Calculated properties

Crystal & Symmetry & System & Functional & Remark & Result \\
\hline
SiC & P6$_{3}$mc & Mo_Si at the C-core 30° Shockley partial in the basal plane, 4H polytype, Burgers vector 1/3⟨1-100⟩, line along ⟨11-20⟩, glide plane (0001), core structure: glide set, with its core atoms paired along the line, one defect per 12.3 Å of line & HSE06 on r2SCAN geometries & not checked against measurements & charge transition level ε(0/-1) in the bulk, relative to the VBM 3.08 eV \\
AlN & P6$_{3}$mc & O interstitial at an a-type TED, Burgers vector 1/3⟨11-20⟩, line along [0001], glide plane (1-100), core structure: 4 ring, one defect per 10.0 Å of line & r²SCAN & not checked against measurements & Fermi level above the bulk VBM at which the defect at the core changes between charge states +1 and 0 1.70 eV; Fermi level above the bulk VBM at which the defect at the core changes between charge states 0 and -1 1.77 eV; charge transition level ε(+2/0) in the bulk, relative to the VBM 1.23 eV; charge transition level ε(0/-2) in the bulk, relative to the VBM 2.70 eV \\
GaAs & F-43m & Mn on Ga's site at the Ga core of the Lomer edge dislocation, Burgers vector 1/2⟨110⟩, line along ⟨110⟩, glide plane (001), core structure: 5/7 ring, one defect per 16.0 Å of line & HSE06 on r2SCAN geometries & not checked against measurements; includes the potential of a charged line, which depends on the cell; the crystal between the cell's cores is strongly sheared & Fermi level above the bulk VBM at which the defect at the core changes between charge states 0 and -1 0.37 eV \\
AlAs & F-43m & C_As at the Al core of the 30° Shockley partial dislocation, Burgers vector 1/6⟨112⟩, line along ⟨110⟩, glide plane (111), core structure: glide set, with its core atoms paired along the line, one defect per 16.1 Å of line & r²SCAN & not checked against measurements; includes the potential of a charged line, which depends on the cell & Fermi level above the bulk VBM at which the defect at the core changes between charge states +1 and 0 1.10 eV; Fermi level above the bulk VBM at which the defect at the core changes between charge states 0 and -1 1.11 eV \\
AlSb & F-43m & Ge_Al at the Sb core of the 90° Shockley partial dislocation, Burgers vector 1/6⟨112⟩, line along ⟨110⟩, glide plane (111), core structure: glide set, with the double-period reconstruction, one defect per 17.5 Å of line & r²SCAN & not checked against measurements; includes the potential of a charged line, which depends on the cell & Fermi level above the bulk VBM at which the defect at the core changes between charge states +1 and -1 0.34 eV; Fermi level above the bulk VBM at which the defect at the core changes between charge states -1 and -2 0.61 eV; Fermi level above the bulk VBM at which the defect at the core changes between charge states -2 and -3 0.71 eV \\
AlP & F-43m & Cu substituting for Al at the Al core of a 30° Shockley partial, Burgers vector 1/6⟨112⟩, line along ⟨110⟩, glide plane (111), core structure: glide set, with its core atoms paired along the line, one defect per 15.5 Å of line & r²SCAN & not checked against measurements & charge transition level ε(+1/0) in the bulk, relative to the VBM 0.10 eV; charge transition level ε(0/-1) in the bulk, relative to the VBM 0.54 eV; charge transition level ε(-1/-2) in the bulk, relative to the VBM 1.17 eV \\
Si & Fd-3m & substitutional Pd on the Si site at the 30° Shockley partial dislocation, Burgers vector 1/6⟨112⟩, line along ⟨110⟩, glide plane (111), core structure: glide set, with its core atoms paired along the line, one defect per 15.4 Å of line & r²SCAN & not checked against measurements & Fermi level above the bulk VBM at which the defect at the core changes between charge states 0 and -1 0.54 eV; charge transition level ε(+1/0) in the bulk, relative to the VBM 0.24 eV; charge transition level ε(0/-1) in the bulk, relative to the VBM 0.66 eV \\